DFT results

- Zr3HfC2S2 (P3m1, trigonal), point defect Br_S (next to 3 Hf and 3 Zr), 1 in 8: SevenNet-0 (machine-learned potential) ΔE_sub 1.67 eV
- strontium aluminum germanide (Sr3Al2Ge4) (C2/m, monoclinic), point defect Tl_Al, 1 in 6: r2SCAN meta-GGA ΔE_sub 0.99 eV
- molybdenum mononitride (P63/mmc, hexagonal), point defect Ga_Mo (site 1 of 2), 1 in 16: DFT (PBEsol) ΔE_sub 2.17 eV
- L12 Cu3Au, point defect W_Cu, 1 in 24: r2SCAN meta-GGA ΔE_sub 2.42 eV
- intermetallic TiRu4Al3 (I4/mmm, tetragonal), point defect Pt_Ru, 1 in 16: MS-B86bl (remark: doubtful: it includes the strain energy of another functional's geometry) ΔE_sub -1.47 eV
- NbMoSe2Te2 (P-6m2), Ta substituting for Nb, 1 in 4: DFT (PBEsol) (remark: doubtful: it includes the strain energy of another functional's geometry) ΔE_sub 0.14 eV
- A15 trichromium silicide, point defect Mg_Si, 1 in 8: PET-OMat-S (machine-learned potential) ΔE_sub 3.81 eV
- platinum indium phosphide (Pt8In2P) (Cmmm, orthorhombic), point defect Pb_In, 1 in 6: optB88-vdW (remark: doubtful: it includes the strain energy of another functional's geometry) ΔE_sub 1.53 eV
- Al2K2O3F2 (C2/m, monoclinic), point defect S_O (4-fold site), 1 in 12: r2SCAN meta-GGA ΔE_sub 3.23 eV
- La2C2N4O (C2/c, monoclinic), point defect Ca_La, 1 in 8: AM05 (remark: doubtful: it includes the strain energy of another functional's geometry) ΔE_sub 3.02 eV
- scandium bismuth ruthenium oxide (ScBiRu2O6) (R3, rhombohedral), point defect Al_Sc, 1 in 4: HSE06 hybrid DFT (remark: doubtful: it includes the strain energy of another functional's geometry) ΔE_sub 2.27 eV
- niobium aluminum carbide (Nb3Al2C) (P4132, cubic), point defect F_C, 1 in 4: PET-MAD-S 1.6 (machine-learned potential) ΔE_sub -1.36 eV
- Ag3SiF7 (Cm, monoclinic), point defect Au_Ag (3-fold site), 1 in 9: DFT-LDA (remark: doubtful: it includes the strain energy of another functional's geometry) ΔE_sub 1.26 eV
- α-iron disilicide, substitutional vanadium on the Si site, 1 in 16: PET-OMat-S (machine-learned potential) ΔE_sub 0.78 eV
- intermetallic MgCu6Al (P-6m2, hexagonal), point defect Hg_Al, 1 in 6: r2SCAN+SOC (remark: doubtful: it includes the strain energy of another functional's geometry) ΔE_sub 1.18 eV
- germanium(IV) selenide (Fdd2, orthorhombic), point defect C_Ge (site 1 of 2), 1 in 12: r2SCAN+rVV10 (remark: doubtful: it includes the strain energy of another functional's geometry) ΔE_sub 3.31 eV
- Cu2SiS3 (Cmc21, orthorhombic), point defect Sb_Cu, 1 in 12: rev-vdW-DF2 (remark: doubtful: it includes the strain energy of another functional's geometry) ΔE_sub 2.65 eV
- iron platinum nitride (Fe3PtN) (R-3m, rhombohedral), point defect P_N, 1 in 7: DFT (PBEsol) ΔE_sub 2.26 eV
- magnesium bismuth oxide (MgBi2O6) (P42/mnm, tetragonal), point defect Li_Bi, 1 in 8: r2SCAN+rVV10 ΔE_sub 5.75 eV
- CdRaSbF (P4/nmm, tetragonal), point defect Se_Sb, 1 in 8: rMS-RPBEl (remark: doubtful: it includes the strain energy of another functional's geometry) ΔE_sub -0.61 eV
- monoclinic Nb6C5 (C2/m, monoclinic), point defect Bi_Nb (site 2 of 2), 1 in 18: DFT (PBEsol) ΔE_sub 6.82 eV
- Hg2Ge2P3As (C2), S substituting for P (site 2 of 2), 1 in 12: PET-MAD-S 1.6 (machine-learned potential) ΔE_sub -0.15 eV
- Y2H2ClI3 (P3m1, trigonal), point defect Se_Cl, 1 in 4: DFT-LDA (remark: doubtful: it includes the strain energy of another functional's geometry) ΔE_sub 2.92 eV
- GeSi3C3Sn (Pm, monoclinic), point defect Sb_Sn, 1 in 4: r2SCAN+SOC ΔE_sub 1.28 eV
- tantalum tungsten oxide (Ta3WO6) (R3, rhombohedral), point defect Nb_Ta (site 3 of 3), 1 in 12: DFT (PBEsol) ΔE_sub -0.39 eV
- calcium nickel zinc phosphide (Ca2Ni4ZnP3) (C222, orthorhombic), point defect Se_P (5-fold site), 1 in 9: DFT-LDA (remark: doubtful: it includes the strain energy of another functional's geometry) ΔE_sub 0.31 eV
- Si7CGe6 (R3), Al substituting for Si (site 3 of 3), 1 in 14: DFT-LDA ΔE_sub 0.69 eV
- tantalum niobium carbide (TaNb3C4) (Pm-3m, cubic), point defect W_Ta, 1 in 4: SevenNet-0 (machine-learned potential) ΔE_sub 1.88 eV
- lead tin telluride (Pb6SnTe7) (R-3, rhombohedral), point defect Bi_Te (next to 5 Pb and 1 Sn), 1 in 14: HSE06 hybrid DFT (remark: doubtful: it includes the strain energy of another functional's geometry) ΔE_sub 1.62 eV
- magnesium cadmium zinc selenide (MgCd6ZnSe8) (P-42m, tetragonal), point defect S_Se (next to 3 Cd and 1 Mg), 1 in 16: rev-vdW-DF2 (remark: doubtful: it includes the strain energy of another functional's geometry) ΔE_sub -0.32 eV
- hafnium zinc nitride (Hf3Zn3N) (Fd-3m, cubic), point defect Sb_Hf, 1 in 12: HSE06 hybrid DFT ΔE_sub 2.53 eV
- A15 V3Sb (Pm-3n, cubic), point defect Ge_Sb, 1 in 8: r2SCAN+SOC (remark: doubtful: it includes the strain energy of another functional's geometry) ΔE_sub -0.38 eV